DFT results

Cd3 Se2 Sn2 Te3 [C2/m] | r²SCAN | volume: 27.8 Å³ per atom
O3 Si1 Zn1 [Pnma] | TASK | hole mass (harmonic mean over directions): 1.930 m_e | median energy of the optical transitions: 14.57 eV
LiAg3HfTe4 [P-43m] | PET-MAD-S 1.6 (machine-learned potential) | bulk modulus: 30 GPa
Fe5 Hf1 [F-43m] | GGA-PBEsol | elastic constant C44: 100.4 GPa | largest spin moment on one atom: 2.771 μB | magnetocrystalline anisotropy (positive for an easy axis): 0.000 meV/atom | magnetocrystalline anisotropy per volume (positive for an easy axis): 0.000 MJ/m³ | orbital moment of the most magnetic element: 0.053 μB | Poisson's ratio (Hill average): 0.295
Hg3 Sn1 Te5 Zn1 [R3m] | r²SCAN (remark: doubtful: it includes the strain energy of another functional's geometry) | formation energy: -0.13 eV per atom
Au1 Co6 In4 Pd1 [P3m1] | r²SCAN | density of states within about 0.4 eV of the Fermi level: 0.568 states/eV per atom | spin polarisation near the Fermi level: -48.13 % | largest spin moment on one atom: 2.189 μB
As2 Se3, 2D slab, strained -1.2% along both in-plane axes | r²SCAN (remark: without LO-TO splitting) | highest zone-center phonon frequency: 265 cm⁻¹
Cr1 Hf2 Pt1 [P4/mmm] | SevenNet-0 (machine-learned potential) (remark: doubtful: it relaxed to a cell whose proportions differ from the given one's by over 8%) | formation energy: -0.65 eV per atom